DFT (PBEsol) run on rutile MoO2, (101) surface plane, 7.8-Å-thick slab (remark: doubtful) finished: surface formation energy = 0.7 J/m²
PET-OMat-S (machine-learned potential) run on Pt-Ni-Cu-Al compound PtNi4CuAl4 [Amm2], (010) surface plane, 3.8-Å-thick slab finished: surface formation energy = 1.7 J/m²
DFT (PBEsol) run on Ti3CrRu4 [P4/mmm], (110) surface, 8.6 Å film finished: surface formation energy = 2.7 J/m²
BEEF-vdW run on HfCoSi [P4/nmm], (100) surface, 11.1 Å film (remark: doubtful: it includes the strain energy of another functional's geometry) finished: surface formation energy = 2.6 J/m²
hybrid DFT (HSE06) run on Ca-Sn compound Ca3Sn [P6_3/mmc], (0001) surface plane, 8.3-Å-thick slab (remark: doubtful: it includes the strain energy of another functional's geometry) finished: surface formation energy = 0.7 J/m²
N12 run on nickel indium nitride Ni6In2N [Fm-3m], (111) surface plane, 8.7-Å-thick slab (remark: doubtful: it includes the strain energy of another functional's geometry) finished: surface formation energy = 1.4 J/m²
hybrid DFT (HSE06) run on Mg-Sc-Ni compound MgScNi [P4/mmm], (101) surface plane, 9.1-Å-thick slab (remark: doubtful: it includes the strain energy of another functional's geometry) finished: surface formation energy = 1.4 J/m²
DFT (r2SCAN) run on tungsten molybdenum carbide WMoC [Pca2_1], (100) surface plane, 12.1-Å-thick slab finished: surface formation energy = 3.1 J/m²